{"compound": "Cu8In6RhSnO16", "space_group": "R-3m", "system": "temperature: 300", "method": "PET-OMAD, anharmonic (SCPH), static frequency at 300 K, on a structure that the potential relaxed and DFT didn't", "static ω(Γ) of the lowest optical branch at room temperature (SCPH, MLIP) [1/cm]": 33}
{"compound": "ScFeC2 (scandium iron carbide)", "space_group": "P6_3/mmc", "system": "temperature: 300", "method": "PET-OMat, anharmonic (SCPH), static frequency at 300 K, on a structure that the potential relaxed and DFT didn't", "static ω(Γ) of the lowest optical branch at room temperature (SCPH, MLIP) [1/cm]": 146}
{"compound": "Ca3Cu8O11 (calcium copper oxide)", "space_group": "P2/m", "system": "temperature: 300", "method": "PET-OMat, anharmonic (SCPH), static frequency at 300 K, on a structure that the potential relaxed and DFT didn't", "static ω(Γ) of the lowest optical branch at room temperature (SCPH, MLIP) [1/cm]": 29}